Cu on Ge's site in diamond-cubic Ge (Fd-3m) (charge -3, no free-carrier scattering, 1e20 defects/cm³) was studied in r²SCAN + T-matrix and Boltzmann transport (remark: this method missed its lab check on dopants that give free carriers; sensitive to a small gap between the defect's levels), where its lattice thermal conductivity at 300 K (free paths limited by boundaries to 20 nm) equals 6.97 W/(m K), its lattice thermal conductivity at 300 K (free paths limited by boundaries to 100 nm) equals 13.7 W/(m K) and its lattice thermal conductivity at 300 K (free paths limited by boundaries to 1000 nm) equals 23.4 W/(m K).
Within r²SCAN + T-matrix and Boltzmann transport, an Y_Si center in 4H-CSi (P6_3mc) (4H polytype, quasicubic silicon site, -1 charge state, defect density 1 × 10²⁰ cm⁻³, without phonon-electron scattering, orientational average) (remark: this method missed its lab check on dopants that give free carriers; the defect's scattering is probably a little low) is found to have a lattice thermal conductivity at 300 K (free paths limited by boundaries to 20 nm) of 25.2 W/(m K), a lattice thermal conductivity at 300 K (free paths limited by boundaries to 100 nm) of 52.5 W/(m K) and a lattice thermal conductivity at 300 K (free paths limited by boundaries to 1000 nm) of 82.6 W/(m K).
Within PBEsol (partly with r²SCAN force constants) + T-matrix and Boltzmann transport, Ta on Ga's site in α-Ga2O3 (R-3c) (charge +2, no free-carrier scattering, 1e20 defects/cm³, averaged over directions) (remark: the same calculation in r2SCAN missed its lab check on dopants that give free carriers; the defect's scattering is probably a little low) is found to have a lattice thermal conductivity at 300 K (with only the defect's force-constant change) of 13.8 W/(m K).
Within PBEsol (partly with r²SCAN force constants) + T-matrix and Boltzmann transport, a Cr_C center in diamond (C) (neutral charge state, spin magnetic moment 2 μ_B) (remark: the same calculation in r2SCAN missed its lab check; leaves out scattering by the defect's spin or reorientation; rough, as it's largely extrapolated to long waves; from a small supercell, whose images affect the defect strongly) is found to have a lattice thermal conductivity at 300 K (1e21 defects/cm³) of 171 W/(m K).
A Bi_Zn center in wurtzite OZn (q = +1, defect density 1×10²⁰ cm⁻³, without phonon-carrier scattering, orientational average) was studied in r²SCAN + T-matrix and Boltzmann transport (remark: this method missed its lab check on dopants that give free carriers), where its lattice thermal conductivity at 300 K (with only the defect's mass change) equals 29.7 W/(m K).
Within r²SCAN + T-matrix and Boltzmann transport, a H_O center in wurtzite BeO (P6_3mc) (charge state -1, off-site H (interstitial–vacancy-like), free-carrier scattering neglected, defect concentration 1×10²⁰ cm⁻³) (remark: this method missed its lab check on dopants that give free carriers; the defect's scattering is probably a little low) is found to have a lattice thermal conductivity at 300 K (perpendicular to c) of 151 W/(m K) and a lattice thermal conductivity at 300 K (along c) of 158 W/(m K).
A Zn_i center in wurtzite AlN (electrically neutral, 1x10^20 defects/cc) was studied in PBEsol (partly with r²SCAN force constants) + T-matrix and Boltzmann transport (remark: the same calculation in r2SCAN missed its lab check), where its lattice thermal conductivity at 300 K (perpendicular to c) equals 107 W/(m K) and its lattice thermal conductivity at 300 K (along c) equals 95.8 W/(m K).
A Co_Ge center in zinc-blende Ge0.5Si0.5 (ordered cell, defect charge -1, scattering by free carriers not included) was studied in r²SCAN + T-matrix and Boltzmann transport (remark: this method missed its lab check on dopants that give free carriers; rough, as its electronic state depends on the k-points; the real, disordered material conducts heat much less well; rough, as its distortion may be an artifact of one k-point), where its lattice thermal conductivity at 300 K (1e17 defects/cm³) equals 126 W/(m K), its lattice thermal conductivity at 300 K (1e18 defects/cm³) equals 115 W/(m K), its lattice thermal conductivity at 300 K (1e19 defects/cm³) equals 79.6 W/(m K), its lattice thermal conductivity at 300 K (1e20 defects/cm³) equals 34.1 W/(m K) and its lattice thermal conductivity at 300 K (1e21 defects/cm³) equals 10.3 W/(m K).
A Cr_Ga center in GaInO4Zn (R3m) (ordered structure, charge state +1, 2 unpaired electrons, free-carrier scattering neglected, defect concentration 1 × 10²⁰ cm⁻³) was studied in r²SCAN + T-matrix and Boltzmann transport (remark: this method missed its lab check on dopants that give free carriers; the defect's scattering is probably a little low; leaves out scattering by the defect's spin or reorientation; the real, disordered material conducts heat much less well), where its lattice thermal conductivity at 300 K (perpendicular to c) equals 26.2 W/(m K) and its lattice thermal conductivity at 300 K (along c) equals 19.3 W/(m K).
Within PBEsol (partly with r²SCAN force constants) + T-matrix and Boltzmann transport, a Si_P center in 3C-GaP (1E20 defects/cc, defect charge -1, free-carrier scattering off) (remark: the same calculation in r2SCAN missed its lab check on dopants that give free carriers; the defect's scattering is probably a little low) is found to have a lattice thermal conductivity at 300 K (free paths limited by boundaries to 20 nm) of 7.53 W/(m K), a lattice thermal conductivity at 300 K (free paths limited by boundaries to 100 nm) of 19.0 W/(m K) and a lattice thermal conductivity at 300 K (free paths limited by boundaries to 1000 nm) of 46.3 W/(m K).
Within HSE06 (partly with r²SCAN force constants) + T-matrix and Boltzmann transport, a Ni_Mg center in MgO (Fm-3m) (1E20 defects/cc, defect charge +2, free-carrier scattering off) (remark: the same calculation in r2SCAN missed its lab check on dopants that give free carriers; the defect's scattering is probably a little low) is found to have a lattice thermal conductivity at 300 K (free paths limited by boundaries to 20 nm) of 17.0 W/(m K), a lattice thermal conductivity at 300 K (free paths limited by boundaries to 100 nm) of 26.8 W/(m K) and a lattice thermal conductivity at 300 K (free paths limited by boundaries to 1000 nm) of 36.4 W/(m K).
Sb on As's site in zinc-blende InAs (F-43m) (neutral) was studied in PBEsol (partly with r²SCAN force constants) + T-matrix and Boltzmann transport (remark: the same calculation in r2SCAN missed its lab check; the host's gap nearly or wholly closes in this functional), where its lattice thermal conductivity at 300 K (1e17 defects/cm³) equals 20.8 W/(m K), its lattice thermal conductivity at 300 K (1e18 defects/cm³) equals 20.7 W/(m K), its lattice thermal conductivity at 300 K (1e19 defects/cm³) equals 20.1 W/(m K), its lattice thermal conductivity at 300 K (1e20 defects/cm³) equals 16.9 W/(m K) and its lattice thermal conductivity at 300 K (1e21 defects/cm³) equals 10.4 W/(m K).
Zr on B's site in zinc-blende BP (F-43m) (charge +1, Zr relaxed off the site, no free-carrier scattering, 1e20 defects/cm³) was studied in PBEsol (partly with r²SCAN force constants) + T-matrix and Boltzmann transport (remark: the same calculation in r2SCAN missed its lab check on dopants that give free carriers; from a small supercell, whose images affect the defect strongly), where its lattice thermal conductivity at 300 K (free paths limited by boundaries to 20 nm) equals 23.0 W/(m K), its lattice thermal conductivity at 300 K (free paths limited by boundaries to 100 nm) equals 44.4 W/(m K) and its lattice thermal conductivity at 300 K (free paths limited by boundaries to 1000 nm) equals 67.0 W/(m K).
Rh on Al's site in alpha-Al2O3 (R-3c) (neutral, 1e20 defects/cm³, averaged over directions) was studied in PBEsol (partly with r²SCAN force constants) + T-matrix and Boltzmann transport (remark: the same calculation in r2SCAN missed its lab check), where its lattice thermal conductivity at 300 K (free paths limited by boundaries to 20 nm) equals 11.0 W/(m K), its lattice thermal conductivity at 300 K (free paths limited by boundaries to 100 nm) equals 17.2 W/(m K) and its lattice thermal conductivity at 300 K (free paths limited by boundaries to 1000 nm) equals 24.6 W/(m K).
Within HSE06 (partly with r²SCAN force constants) + T-matrix and Boltzmann transport, F on P's site in zinc-blende AlP (F-43m) (charge +2, F relaxed off the site, no free-carrier scattering) (remark: the same calculation in r2SCAN missed its lab check on dopants that give free carriers; the defect's scattering is probably a little low) is found to have a lattice thermal conductivity at 300 K (1e17 defects/cm³) of 105 W/(m K), a lattice thermal conductivity at 300 K (1e18 defects/cm³) of 102 W/(m K), a lattice thermal conductivity at 300 K (1e19 defects/cm³) of 84.3 W/(m K), a lattice thermal conductivity at 300 K (1e20 defects/cm³) of 40.8 W/(m K) and a lattice thermal conductivity at 300 K (1e21 defects/cm³) of 14.2 W/(m K).
Within PBEsol (partly with r²SCAN force constants) + T-matrix and Boltzmann transport, a S_O center in monoclinic HfO2 (P2_1/c) (threefold O site, neutral, S relaxed off the site, 1e20 defects/cm³, axes a < b < c) (remark: the same calculation in r2SCAN missed its lab check; the host's anharmonic force constants fit less well than usual) is found to have a lattice thermal conductivity at 300 K (along a) of 11.2 W/(m K), a lattice thermal conductivity at 300 K (along b) of 12.8 W/(m K) and a lattice thermal conductivity at 300 K (perpendicular to a and b) of 9.68 W/(m K).
A Fe_Si center in β-N4Si3 (orientation-averaged, defect charge -1, spin moment 5 μ_B, neglecting scattering by free electrons and holes) was studied in HSE06 (partly with r²SCAN force constants) + T-matrix and Boltzmann transport (remark: the same calculation in r2SCAN missed its lab check on dopants that give free carriers; the defect's scattering is probably a little low; leaves out scattering by the defect's spin or reorientation; this method makes the pure crystal's conductivity far too high), where its lattice thermal conductivity at 300 K (1e17 defects/cm³) equals 204 W/(m K), its lattice thermal conductivity at 300 K (1e18 defects/cm³) equals 200 W/(m K), its lattice thermal conductivity at 300 K (1e19 defects/cm³) equals 170 W/(m K), its lattice thermal conductivity at 300 K (1e20 defects/cm³) equals 94.7 W/(m K) and its lattice thermal conductivity at 300 K (1e21 defects/cm³) equals 39.0 W/(m K).
Within PBEsol (partly with r²SCAN force constants) + T-matrix and Boltzmann transport, an Al_Si center in c-Si (charge state -1, free-carrier scattering neglected) (remark: the same calculation in r2SCAN missed its lab check on dopants that give free carriers) is found to have a lattice thermal conductivity at 300 K (1e17 defects/cm³) of 131 W/(m K), a lattice thermal conductivity at 300 K (1e18 defects/cm³) of 131 W/(m K), a lattice thermal conductivity at 300 K (1e19 defects/cm³) of 127 W/(m K), a lattice thermal conductivity at 300 K (1e20 defects/cm³) of 108 W/(m K) and a lattice thermal conductivity at 300 K (1e21 defects/cm³) of 67.3 W/(m K).
Within r²SCAN + T-matrix and Boltzmann transport, a Na_Sn center in rutile O2Sn (q = -3, defect density 1×10²⁰ cm⁻³, without phonon-carrier scattering, orientational average) (remark: this method missed its lab check on dopants that give free carriers; the change in the bonds probably reaches beyond the atoms calculated) is found to have a lattice thermal conductivity at 300 K (with only the defect's mass change) of 40.4 W/(m K).
Within r²SCAN + T-matrix and Boltzmann transport, an O_As center in cubic AlAs (off-centre O configuration, q = -1, n_def = 1 × 10^20 cm^-3, phonon–electron scattering omitted) (remark: this method missed its lab check on dopants that give free carriers) is found to have a lattice thermal conductivity at 300 K (with only the defect's mass change) of 59.8 W/(m K).
A N_O center in bixbyite In2O3 (Ia-3) (charge state +3, 2 unpaired electrons, off-center N, free-carrier scattering neglected) was studied in PBEsol (partly with r²SCAN force constants) + T-matrix and Boltzmann transport (remark: the same calculation in r2SCAN missed its lab check on dopants that give free carriers; the defect's scattering is probably a little low; leaves out scattering by the defect's spin or reorientation; rough, as it's largely extrapolated to long waves; rough, as an atom is too loosely held to be harmonic), where its lattice thermal conductivity at 300 K (1e21 defects/cm³) equals 3.45 W/(m K).
A Mo_Ga center in wurtzite GaN (orientation-averaged, defect charge +1, spin moment 2 μ_B, concentration 1·10²⁰ cm⁻³, neglecting scattering by free electrons and holes) was studied in r²SCAN + T-matrix and Boltzmann transport (remark: this method missed its lab check on dopants that give free carriers; the defect's scattering is probably a little low; leaves out scattering by the defect's spin or reorientation), where its lattice thermal conductivity at 300 K (free paths limited by boundaries to 20 nm) equals 17.6 W/(m K), its lattice thermal conductivity at 300 K (free paths limited by boundaries to 100 nm) equals 41.1 W/(m K) and its lattice thermal conductivity at 300 K (free paths limited by boundaries to 1000 nm) equals 82.3 W/(m K).